Simulation summary

When Rb3K2AgBiSb (space group R3m) is calculated with HSE, the heat of formation is -0.43 eV atom⁻¹.